{"compound": "germanium (Ge)", "system": "(S_{Ge}–Bi_{Ge}) defect complex, at the measured lattice, charge 0, spin 1/2, about Cs symmetry, nucleus: Ge with 3 Ge at 2.44 to 2.47 Å and 1 S at 2.67 Å, with the most spin", "method": "PBEsol on HSE06 geometries", "remark": "this charge is never the stable one; sensitive to the k-mesh", "spin density integrated over the atom's Voronoi cell [electrons]": 0.264}
{"compound": "ruthenium (Ru)", "space_group": "#194", "system": "ordered alloy with Be substituting for 1 of 16 Ru atoms, P-6m2 Ru15Be cell, zero net charge, [0001] tensile loading, transverse and shear stresses relaxed", "method": "r²SCAN", "remark": "run without spin, though a magnetic state lies lower at the highest stress", "true stress in tension at 1% strain [GPa]": 4.91, "true stress in tension at 2.5% strain [GPa]": 11.8, "true stress in tension at 5% strain [GPa]": 22.0, "true stress in tension at 7.5% strain [GPa]": 29.7, "true stress in tension at 10% strain [GPa]": 33.0, "true stress in tension at 12.5% strain [GPa]": 33.5}
{"compound": "Al3O3N in the amorphous state", "system": "reaction Al-N + H2 → Al-H + H-N of one molecule with one Al-N bond, at one 2.04 Å bond picked for a low transition state, with the attacked Al bonded to 1 O and 3 N, and the leaving N to 4 Al at angles of 107°, 110° and 112° to the bond, at the transition state", "method": "r2SCAN+rVV10", "remark": "a learned potential made the glass; other bonds change too", "imaginary frequency ωi of the unstable mode in an otherwise rigid glass [1/cm]": 80, "r(Al_attacked–N_leaving) [angstrom]": 2.87, "interatomic distance from the attacked Al center to the attacking H of the reacting molecule [angstrom]": 1.86, "interatomic distance between the reacting molecule's attacking H and the migrating H [angstrom]": 0.79, "internuclear distance r from the migrating H to the leaving-group N [angstrom]": 1.89}
{"compound": "V_O with 2 N substituted for 2 adjacent O near the amorphous SiO2/amorphous InGaZnO4 interface (model 2)", "system": "within non-crystalline InGaZnO4, 6.6 Å from interface no. 1", "method": "HISS", "remark": "one site in one model; the glass itself may hold the carrier; involves a charge at which two N have bonded as N2 or its anion; the defect moves or rebonds away from this site; includes a wider rearrangement of the stack; an unsure charge correction; the same calculation in HSE06 missed its lab check", "+6/+2 CTL referenced to the VBM of amorphous InGaZnO4 [eV]": 3.06}
{"compound": "gas-phase silyl group transfer between SnCl2 and Si2Cl6 producing Sn(SiCl3)Cl and SiCl4", "method": "transition-state theory with Eckart tunneling on r2SCAN-D4//ωB97X-D3(BJ)", "remark": "not checked against measurements", "log10 of the high-pressure-limit rate constant (cm³ molecule⁻¹ s⁻¹) at 100 °C": -33.5, "log10 of the high-pressure-limit rate constant (cm³ molecule⁻¹ s⁻¹) at 200 °C": -29.7, "log10 of the high-pressure-limit rate constant (cm³ molecule⁻¹ s⁻¹) at 300 °C": -27.2, "log10 of the high-pressure-limit rate constant (cm³ molecule⁻¹ s⁻¹) at 400 °C": -25.4}
{"compound": "splitting of SiCl2CH3* into CH3* and SiCl2* on the (010) face of NiSi terminated by nickel and silicon (b the shortest axis, c the longest)", "method": "RPBE//rev-vdW-DF2", "remark": "not checked against measurements", "energy change of the surface reaction, each species adsorbed on its own [eV]": -0.46}
{"compound": "bare NiAl(110)", "system": "ordered monolayer of the phosphonic acid C4H11O3P (R-PO(OH)2 → RPO3H* + ½ H2, R = butyl), 3.46 molecules per nm², 2 per cell", "method": "r2SCAN+rVV10 on rev-vdW-DF2 geometries", "remark": "this kind of calculation missed its lab check; such changes were mostly too negative", "change in work function after coating (Δφ) [eV]": -1.83}
{"compound": "α-quartz SiO2(10-10) covered with vicinal silanols at a density of 7.6 nm⁻²", "system": "band of the rock of CH3 bonded to Si (mixed with the antisymmetric Si-C stretch of CH3 bonded to Si; motion of the slab's own bonds; the 3rd highest in wavenumber of 3 such; 2 modes per cell) at the reacting site after the step O-H* + SiMe3(NMe2) → O-SiMe3* + HNMe2, 1.3 nm² surface cell", "method": "r2SCAN+rVV10", "remark": "the product may have lower forms; less sure, as it couples to atoms that were held", "band composition (share of the assigned motion) [%]": 57}
{"compound": "bare Cu2O(111)", "system": "Cl atom (bonded to Si, and to Cu of the surface) of intact adsorbed SiMe3Cl, coverage 0.81 per nm²", "method": "PBEsol ΔSCF on r2SCAN+rVV10 geometries", "remark": "not checked against measurements; another termination may be more stable; the surface is metastable, as it has a lower form; includes a rearrangement of the slab; at best metastable, as a reacted form is lower", "shift in chlorine 2p3/2 binding energy from that of chlorine bonded to silicon in trimethylchlorosilane (TMCS) vapor [eV]": 0.19}
{"compound": "decomposition of adsorbed CCHCHCHC to adsorbed CHCHC and adsorbed CHC on the Ir(100) surface", "method": "harmonic transition-state theory on RPBE//rev-vdW-DF2", "log10 of the rate constant of the forward reaction in s⁻¹ at 200 °C": 1.2, "log10 of the rate constant of the forward reaction in s⁻¹ at 300 °C": 3.3, "log10 of the rate constant of the forward reaction in s⁻¹ at 400 °C": 4.8, "log10 of the reverse rate constant in s⁻¹ at 300 °C, per site at unit coverages": 1.8}
{"compound": "amorphous indium gallium zinc oxide with an atomic ratio of In:Ga:Zn = 3:1:2", "system": "Ga atom (bonded to 4 O; 3.87 Å from the defect) at interstitial H (charge -1; as H on metal; nearest metals Zn at 1.6 Å, Zn at 1.8 Å, Zn at 3.0 Å, Zn at 3.6 Å and Ga at 3.7 Å)", "method": "r²SCAN", "remark": "not checked against measurements; a learned potential made the glass; usually not the lowest form at this charge; includes a lasting rearrangement of the glass; without the cell's charged background, about 0.2 eV higher per unit of positive charge; with the core hole its sign may differ", "initial-state Ga 1s core-level shift (CLS) from the mean Ga binding energy in the defect-free film [eV]": 0.12, "initial-state chemical shift of the Ga 1s XPS binding energy from the same atom's defect-free value [eV]": 0.10}
{"compound": "HfZrO4", "space_group": "Pc", "system": "La on Hf's site next to La on Zr's site, polar orthorhombic phase, Hf and Zr in alternate (001) planes, charge -1, spin 1/2, about C1 symmetry, nucleus: O with 1 Hf at 1.99 Å, 1 Zr at 2.15 Å, 1 O at 2.26 Å and 1 La at 2.57 Å, 2.26 Å from the atom with the most spin", "method": "HSE06", "remark": "this charge is never the stable one; the defect's images may have set the spin's place", "¹⁷O principal hyperfine coupling constant (smallest in magnitude) [MHz]": 16.9, "intermediate-magnitude principal value of the ¹⁷O hyperfine tensor [MHz]": 18.4, "principal component of A(¹⁷O) with the largest absolute value [MHz]": -178, "core-polarisation term of the isotropic ¹⁷O HFCC [MHz]": 56.1}
{"compound": "cluster of 2 ruthenium atoms on hydroxylated monoclinic HfO2(-111) with 2.3 terminal OH per nm² and 2.3 bridging OH per nm²", "system": "lowest-energy isomer identified, without surface reaction", "method": "HSE06+D3(BJ)//r2SCAN+rVV10", "remark": "the same calculation in r2SCAN+rVV10 missed its lab check; the intact adatom is only metastable; rests on an intact structure that is metastable against reacting with the surface", "binding energy per atom relative to isolated adatoms (positive = bound) [eV]": 0.15, "binding energy of one atom to the rest of the adsorbed cluster, relative to an isolated adatom (positive if bound) [eV]": 0.30}
{"compound": "In-Ga-O in the amorphous phase (In:Ga at. ratio 3:1)", "system": "O atom (of a hydroxyl; neighbours In at 2.19 Å (which has 6 O), In at 2.26 Å (7 O), In at 2.26 Å (5 O); H at 0.977 Å; 0.98 Å from the defect) at interstitial H (charge -1; as a hydroxyl; nearest metals In at 2.4 Å, Ga at 2.6 Å, In at 2.6 Å, In at 2.7 Å and In at 2.8 Å)", "method": "r²SCAN", "remark": "not checked against measurements; a learned potential made the glass; it may ionize in a larger cell; metals trap two of the electrons, and in HSE06 such forms are almost never as stable as charge +1; without the cell's charged background, about 0.2 eV higher per unit of positive charge; with the core hole its sign may differ", "initial-state O 1s core-level shift (CLS) from the mean O binding energy in the defect-free film [eV]": 0.28, "initial-state chemical shift of the O 1s XPS binding energy from the same atom's defect-free value [eV]": 0.75}
{"compound": "Ag migration in bulk Cu", "method": "rev-vdW-DF2", "remark": "the same calculation in r2SCAN missed its lab check", "Em of the substitutional Ag–Cu vacancy pair [eV]": 0.72}
{"compound": "supported Al cluster (6 atoms) on clean TiO2(110) in the rutile structure", "system": "without surface reaction", "method": "HSE06+D3(BJ)//r2SCAN+rVV10", "remark": "the same calculation in r2SCAN+rVV10 missed its lab check; a much lower form counts as reacted only by a slightly stretched bond; rests on an intact structure that is metastable against reacting with the surface; the program warned about an electronic state; depends on the slab's thickness; the flat form isn't level", "total energy difference, heaped or upright configuration minus flat-lying configuration [eV]": -1.74}
{"compound": "gaseous CuCl(C2H4)", "system": "name: chloro(ethylene)copper", "method": "G0W0@ωB97X-D3(BJ)//ωB97X-D3(BJ)", "remark": "not checked against measurements", "EB of occupied level 7 (numbered from the HOMO, degenerate levels grouped) [eV]": 11.4, "EB of occupied level 8 (numbered from the HOMO, degenerate levels grouped) [eV]": 13.3, "EB of occupied level 9 (numbered from the HOMO, degenerate levels grouped) [eV]": 14.6, "EB of occupied level 10 (numbered from the HOMO, degenerate levels grouped) [eV]": 16.5, "EB of occupied level 11 (numbered from the HOMO, degenerate levels grouped) [eV]": 17.9, "EB of occupied level 12 (numbered from the HOMO, degenerate levels grouped) [eV]": 21.2}
{"compound": "substitutional N on the O site near the interface of SiO2 on the polar faces of Al0.25Ga0.75N", "system": "SiO2/Al0.25Ga0.75N interface #2 (N-polar, (000-1)), 5.5 Å on the amorphous SiO2 side, bonded to 2 Si", "method": "r²SCAN", "remark": "one site in one model; not converged with the cell's size; the same calculation in HSE06 missed its lab check", "Et − Ev (+2/+1), Al0.25Ga0.75N [eV]": 0.74}
{"compound": "bare Al(111)", "system": "ordered monolayer of the carboxylic acid C7H5F9O2 (R-COOH → RCOO* + ½ H2, R = 1H,1H,2H,2H-perfluorohexyl), 2.9 molecules per nm², 1 per cell", "method": "rev-vdW-DF2", "remark": "this kind of calculation missed its lab check", "SAM thickness (uncoated surface's top atom to molecules' top atom, H atoms excluded) [angstrom]": 9.0}
{"compound": "adsorbed Mg_6 cluster on the clean (001) surface of C54-type TiSi2", "system": "lowest-energy isomer identified, without surface reaction", "method": "PBEsol", "remark": "the same calculation in r2SCAN+rVV10 missed its lab check; a larger cell may hold a lower, longer shape; rests on an intact structure that is metastable against reacting with the surface; the thin slab distorts; the surface is metastable, as it has a lower form", "binding energy per atom relative to isolated adatoms (positive = bound) [eV]": 0.49, "binding energy of one atom to the rest of the adsorbed cluster, relative to an isolated adatom (positive if bound) [eV]": 0.58, "energy per atom relative to the bulk metal [eV]": 0.04, "binding energy per atom relative to free atoms (positive = bound) [eV]": 1.67, "fragmentation energy into adsorbed clusters of 4 and 2 atoms [eV]": 0.70, "fragmentation energy into adsorbed clusters of 3 and 3 atoms [eV]": 0.52}
{"compound": "zinc-blende BP", "space_group": "F-43m", "system": "Ce on B's site", "method": "HSE06", "remark": "not checked against measurements", "emission FWHM at room temperature for hole capture in charge state 0 [eV]": 0.21}
{"compound": "BN in the cubic F-43m structure with 3.12% of the B atoms replaced by Si (2.7×10²¹ cm⁻³)", "system": "periodically repeated neutral dopants, lattice constants fixed at the undoped r2SCAN values, no SOC", "method": "TASK on r2SCAN geometries", "remark": "the same calculation in HSE06 missed its lab check", "optical effective mass m*_opt from rigidly filling the undoped host's conduction band with as many electrons [m_0]": 0.420, "bare plasma energy for the same number of electrons in the rigid bands of the undoped host [eV]": 2.95}
{"compound": "amorphous indium gallium zinc oxide with an atomic ratio of In:Ga:Zn = 1:2:1", "system": "O atom (neighbours Ga at 1.82 Å (which has 4 O), Ga at 1.87 Å (4 O), In at 2.24 Å (6 O); 2.72 Å from the defect) at an O vacancy holding one H (charge +1; as H on metal; the missing O was bonded to 2 Ga and 1 Zn; nearest metals Ga at 1.6 Å, Zn at 2.6 Å, Ga at 2.7 Å, Ga at 2.9 Å and Ga at 3.1 Å)", "method": "LAK on r2SCAN geometries", "remark": "such values missed their lab check; a learned potential made the glass", "nuclear quadrupole coupling constant C_Q of ¹⁷O [MHz]": 5.11, "quadrupole asymmetry parameter η": 0.47}
{"compound": "In-Ga-O in the amorphous phase (In:Ga at. ratio 2:1)", "system": "In atom (with a share of the trapped electrons; neighbours O at 2.06, 2.11 and 2.13 Å; nearest metal Ga at 2.64 Å; 5.34 Å from the defect) at interstitial H (charge -1; as a hydroxyl; nearest metals In at 2.5 Å, In at 2.7 Å, In at 2.7 Å, In at 2.7 Å and In at 2.8 Å)", "method": "HSE06 on r2SCAN geometries", "remark": "such values missed their lab check, which had only other elements; a learned potential made the glass; metals trap two of the electrons, and in HSE06 such forms are almost never as stable as charge +1; includes a lasting rearrangement of the glass", "¹¹⁵In quadrupole coupling C_Q (eQV_zz/h) [MHz]": 372, "quadrupole asymmetry parameter η": 0.09}
{"compound": "NbN", "space_group": "Fm-3m", "system": "under a constant hydrostatic tension of 2 GPa, in shear on (110) along [1-10], other stresses relaxed, stress and strain counted from the hydrostatic state", "method": "r²SCAN", "remark": "not checked against measurements; in r2SCAN the structure is unstable, or nearly so, even before it's strained; earlier instabilities weren't tested", "τ_ideal (true shear stress, first peak) [GPa]": 24.5, "engineering shear strain γ at the ideal shear strength [%]": 17.5}
{"compound": "Si(111) with singly terminated top-layer atoms (0.9 per nm² carrying Br instead of H, any others keeping H)", "system": "recoil ejection of SiBr from the surface, COM kick to SiBr along the outward normal, 3 Si-Si bonds to slab, group's Si at depth 2.26 Å from topmost atom, A_cell = 1.15 nm², T = 0 K", "method": "PBEsol on r2SCAN geometries", "remark": "the same calculation in r2SCAN missed its lab check on differences between elements' cohesive energies", "E_removal (neutral SiBr to infinite separation, unrelaxed) [eV]": 6.15}
{"compound": "N2O* dissociation to NO* and N* on the Mo(110) surface at a Cp precoverage of 2.3 nm⁻²", "system": "supercell area of 1.75 nm²", "method": "harmonic transition-state theory on r2SCAN+rVV10//rev-vdW-DF2", "remark": "the same calculation in rev-vdW-DF2 missed its lab check on clean surfaces' barriers; an adsorbed state may be short-lived; it may split as it lands", "log10 of the rate constant of the forward reaction in s⁻¹ at 200 °C": 8.1, "log10 of the rate constant of the forward reaction in s⁻¹ at 300 °C": 9.0, "log10 of the rate constant of the forward reaction in s⁻¹ at 400 °C": 9.6}
{"compound": "gallium antimonide (GaSb)", "system": "(H_{i}–Be_{Ga}) defect complex, lowest-energy configuration for each charge state", "method": "HSE06", "remark": "not checked against measurements", "minimum principal component of the elastic dipole tensor for q = 0 (positive = expansive) [eV]": -1.5, "intermediate eigenvalue of the elastic dipole tensor in charge state 0 (positive for lattice expansion) [eV]": -1.5, "elastic dipole tensor, max. principal value (q = 0, > 0 for expansion) [eV]": 0.9}
{"compound": "cubic tantalum carbide (TaC)", "space_group": "#225", "system": "bound P–vacancy pair, with the vacancy on the Ta site,, P at a site neighboring 3 C", "method": "r²SCAN", "P Bader charge [e]": 1.52, "V_Bader(P) [Å3]": 8.8}
{"compound": "boundary diffusion of the substitutional-P/Al-site-vacancy pair along the Σ3 (112) symmetric tilt boundary with [1-10] tilt axis in CsCl-type IrAl", "method": "RPBE", "remark": "not checked against measurements", "diffusion barrier along [1-10] [eV]": 2.49, "diffusion barrier along [11-1] [eV]": 2.86, "excess migration barrier over bulk for the easiest direction [eV]": 0.17, "migration barrier in the easiest direction minus the bulk's, plus the segregation energy [eV]": -0.61}
{"compound": "the gas-phase dissociation Mn(EtCp)(OH)⁻ → Mn(EtCp)⁻ + OH", "method": "ωB97M-V//ωB97X-D3(BJ)", "remark": "not checked against measurements; spin-contaminated", "ΔE_diss(0 K) [eV]": 3.90}
{"compound": "fluorinated bixbyite In2O3(111), with 3.4 F per nm²", "system": "ligand transfer F* + SiCl2(CH3)2 → Cl* + SiFCl(CH3)2, which hands Cl to a top In atom (originally bonded to 3 O and 3 F), 1.78 nm² cell", "method": "ωB97M-V//r2SCAN+rVV10", "remark": "r2SCAN+rVV10 missed its lab check on barriers; the reagent may bind far more strongly at the surface's O", "forward activation barrier starting from the adsorbed reactant [eV]": 0.76}